compound, symmetry, case, method, result
MoReS4, Cm, "2D slab, 3-layer", PW91, density of electronic states g(E) within roughly 0.2 eV on either side of the Fermi level 0.459 states/eV per atom
TiNbGe2Si2, C2, -, r2SCAN, density of electronic states g(E) within roughly 0.2 eV on either side of the Fermi level 0.263 states/eV per atom
La2NiS4, I4/mmm, "(100) surface, 7.0 Å film", PBE, density of electronic states g(E) within roughly 0.2 eV on either side of the Fermi level 0.516 states/eV per atom; spin polarization near the Fermi level -56.41 %; largest single-site spin moment (m_max) 0.644 Bohr magnetons
CsCl-type BeNi, -, -, PBEsol, density of electronic states g(E) within roughly 0.2 eV on either side of the Fermi level 0.474 states/eV per atom; avg. Fermi velocity vF 4.593 10⁵ m/s
α-Ti, P63/mmc, -, PBE, density of electronic states g(E) within roughly 0.2 eV on either side of the Fermi level 1.056 states/eV per atom
Nb4CN (010) surface, P21/m, t_film = 6.2 Å, r2SCAN, density of electronic states g(E) within roughly 0.2 eV on either side of the Fermi level 0.777 states/eV per atom
HfSe, P-6m2, -, WC, density of electronic states g(E) within roughly 0.2 eV on either side of the Fermi level 0.096 states/eV per atom
zincblende NbN (110) surface, -, t_film = 6.7 Å, LDA, density of electronic states g(E) within roughly 0.2 eV on either side of the Fermi level 0.233 states/eV per atom
IrNiGe2, Pmn21, "(100) surface, 5.4 Å film", PBE, density of electronic states g(E) within roughly 0.2 eV on either side of the Fermi level 0.507 states/eV per atom
B2 CoFe, Pm-3m, "(110) surface, 10.0 Å film", r2SCAN, density of electronic states g(E) within roughly 0.2 eV on either side of the Fermi level 0.426 states/eV per atom; spin polarization near the Fermi level -35.46 %; largest single-site spin moment (m_max) 3.093 Bohr magnetons
PtPdGe2 (010) surface, P21/m, t_film = 5.5 Å, PBEsol, density of electronic states g(E) within roughly 0.2 eV on either side of the Fermi level 0.464 states/eV per atom
ScTaFeCo, P4mm, -, r2SCAN, density of electronic states g(E) within roughly 0.2 eV on either side of the Fermi level 0.452 states/eV per atom; avg. Fermi velocity vF 4.040 10⁵ m/s; spin polarization near the Fermi level 60.63 %; largest single-site spin moment (m_max) 1.248 Bohr magnetons
TiSi2, -, "(001)-oriented film, ~8 Å thick", PBE, density of electronic states g(E) within roughly 0.2 eV on either side of the Fermi level 0.778 states/eV per atom
MoNi, -, "(001)-oriented film, thickness ≈ 11 Å, indexed as {001} in the underlying tetragonal cell", WC, density of electronic states g(E) within roughly 0.2 eV on either side of the Fermi level 1.582 states/eV per atom
PdNiSi2, P21, "(100) surface, 4.5 Å film", PBE, density of electronic states g(E) within roughly 0.2 eV on either side of the Fermi level 0.439 states/eV per atom
Au, -, "(111)-oriented film, ca. 7 Å thick, outermost gold exchanged for platinum", revPBE, density of electronic states g(E) within roughly 0.2 eV on either side of the Fermi level 1.310 states/eV per atom